formula, symmetry, case, functional, remark, result
SiC, P63mc, "diffusion of Si-site Ga via Si vacancies, 4H, -1 charge state, unpaired electrons: 2", r2SCAN meta-GGA, -, energy barrier for migration within the (0 0 1) plane 4.89 eV; energy of the highest saddle point for an impurity jump 3.85 eV
ZrO2, -, "In hopping between interstitial positions, monoclinic, +3 charge state", RPA+ on HSE06's orbitals, this method missed its lab check, (-1 0 2) in-plane migration barrier 2.30 eV
GeO2, -, "Pd hopping between interstitial positions, α-quartz, neutral", CCSD(T) embedded in RPA+, this method missed its lab check, migration energy Em parallel to [0 0 1] 0.41 eV
double perovskite UZnBa2O6, -, "Zn hopping between interstitial positions, ion charge: 2, path: the easiest", HSE06 on a learned potential's paths, -, migration energy ΔEm 0.44 eV